First-principles data

titanium–ligand bond scission Ti(CH₃CH(CH₃)O)* → Ti* + CH₃CH(CH₃)O* on N/Ti-terminated TiN(100) was studied in rev-vdW-DF2, where its Ti-O distance in the transition state (breaking bond) equals 4.05 Å, its magnitude of the transition state's imaginary frequency (rigid slab) equals 80 cm-1, its net Bader charge on the adsorbate in the transition state equals -0.05 e and its zero-point correction to the forward barrier equals -0.02 eV.

SiCH₃(a) + H(a) → CH₄(a) + Si(a) on Mo(110) was studied in r2SCAN+rVV10//rev-vdW-DF2 (remark: not checked against measurements), where its reaction energy (each species adsorbed separately) equals 0.92 eV.